At the DFT-r2SCAN level, BaBi2O6 in P-31m shows a ρ_calc of 6.86 g/cm3, a decomposition energy (negative if stable) of -9 meV per atom and a cohesive energy of 4.10 eV per atom. According to r2SCAN+DMFT at 600 K with no U on the anions and a fixed double counting, paramagnetic, from the conductivity under 0.5 eV, LaCoSb2 in P4/nmm has a plasma energy ħω_p from σ_1(ω) below 0.5 eV in dynamical mean-field theory of 4.76 eV. At the TASK level, ordered GaTe0.25Se0.75 in Cm, No. 8 shows a calculated electronic band gap of 1.80 eV. According to r2SCAN+rVV10, Mg3Ga2P4 in C2/c has a volume of 19.9 Å3/atom. At the r2SCAN+U level, V3Li4OF11 in P1, No. 1 shows a largest local moment of 1.58 μ_B, a μ_0M of 0.00 T and a magnetic energy difference ΔE = E_other − E_FM (lowest-energy other order) of -2 meV per magnetic atom. At the DFT-r2SCAN level, Al4BeNa8Si7O24Cl2 in P-4, No. 81 shows a volume of 14.8 Å3/atom. At the DFT-r2SCAN level, intermetallic Lu2Pd3Ga in P-3m1, No. 164 shows a ρ_calc of 11.27 g/cm3, a decomposition energy (negative if stable) of 90 meV per atom, a cohesive energy of 4.82 eV per atom and a total DOS at the Fermi energy of 0.51 per eV per atom. According to DFT-r2SCAN, the (011) surface of Pd4InGe (palladium indium germanide) in Pnma, No. 62 has a γ_surf of 1.27 J m-2. At the r2SCANh level, pyrochlore Ti2Lu2O7 shows a total magnetic moment per atom of 0.00 μB/atom. At the DFT-r2SCAN level, In2SiO5(001) surface in I41/amd, No. 141 shows an ionization energy of 7.52 eV. At the DFT-r2SCAN level, TaNiGe (tantalum nickel germanide) in Pnma, No. 62 shows a total magnetic moment per atom of 0.00 μB/atom. At the DFT-r2SCAN level, the (010) surface of petedunnite (ZnCaSi2O6) in C2/c, No. 15 shows a γ_surf of 0.95 J m-2.